Calculated properties

Within GGA-PBEsol, orthorhombic I₂OSr₂ in No. 72 (ε_biax = +2% in the (100) plane) is found to have a total energy per atom referenced to zero strain of 2.978 meV per atom and a mean in-plane stress σ_∥ (positive = tensile) of 0.768 GPa. Within AM05, trigonal Cd₂Te₃Zn in No. 156 (ε_biax = -0.5% in the (0001) plane) is found to have a total energy per atom referenced to zero strain of 0.399 meV per atom and a mean in-plane stress σ_∥ (positive = tensile) of -0.387 GPa. orthorhombic Cl₄SSe₃Y₄ in No. 42 (shear strain of +2.25% between the [100] and [001] directions) was studied in r2SCAN+D3(BJ)-ATM, where its total energy per atom referenced to zero strain equals 0.310 meV per atom and its shearing stress (τ) equals 0.156 GPa. Cs2SrPb2Se4 in C2/m (-1% biaxial strain in the (001) plane) was studied in DFT-LDA, where its total energy per atom referenced to zero strain equals 1.052 meV per atom and its mean in-plane stress σ_∥ (positive = tensile) equals -0.517 GPa.